First-principles data

PET-OMat-S (machine-learned potential) run on monoclinic GeSi₂N₄ [Pm], indium-for-silicon substitution (In_Si) (site 4 of 4), substituted fraction x = 1/8 finished: energy of substitution = 4.96 eV
PW91 run on Ge3Si3N8 [R3], Al substituting for Ge, 1 in 6 (remark: doubtful: it includes the strain energy of another functional's geometry) finished: energy of substitution = -1.73 eV